Computed values

Q: What does PET-MAD-S 1.6 (machine-learned potential) give for MoS8SnTiW (space group P-1) (remark: doubtful: the cell and its end members may not have kept one structure)?
A: The mixing enthalpy with respect to C2/m TiMo2SnS8 and C2/m TiW2SnS8 is -2.830 meV/atom.